WMoSi4 (P2) was studied in PET-OMAD-S (machine-learned potential), where its K_0 equals 208 GPa.